[r²SCAN+rVV10] In4Hg2O2SeS4Cl2 in Pm, monoclinic: G-modulus = 15 GPa, E-modulus = 41 GPa
[r²SCAN+rVV10] SnGeSe2 in P21/c, monoclinic: G-modulus = 20 GPa, E-modulus = 48 GPa
[r2SCAN meta-GGA] Rb3Y2ScSe6 in C2/m: G-modulus = 25 GPa, E-modulus = 63 GPa
[r2SCAN meta-GGA] Be2SiO4 in R-3: G-modulus = 104 GPa, E-modulus = 264 GPa; vs experiment: shear modulus 98.9 GPa (phenacite, single crystal, 298 K, isotropic average)
[r²SCAN+rVV10] indium aluminum phosphide (InAlP2) in P-42c, tetragonal: G-modulus = 42 GPa, E-modulus = 107 GPa
[r²SCAN+rVV10] NbTeI3 in P2/c, monoclinic: G-modulus = 6 GPa, E-modulus = 16 GPa
[r2SCAN meta-GGA] Ca3HfAs2F4 in P-3m1: G-modulus = 50 GPa, E-modulus = 124 GPa
[r2SCAN meta-GGA] Na2KPO4 in Pna21, orthorhombic: G-modulus = 21 GPa, E-modulus = 54.8 GPa
[r2SCAN meta-GGA] Pd-Pt-Zn compound Pd3PtZn4 in I4/mmm, tetragonal: G-modulus = 64 GPa, E-modulus = 171 GPa
[DFT (PBEsol)] Cu-Ag-Zn compound CuAg2Zn3 in P4/mmm, tetragonal: G-modulus = 28 GPa, E-modulus = 78 GPa
[r2SCAN meta-GGA] Zr2TiO3 in P-62m: G-modulus = 129 GPa, E-modulus = 324 GPa
[r2SCAN meta-GGA] Na2O2 in P-62m: G-modulus = 35 GPa, E-modulus = 87 GPa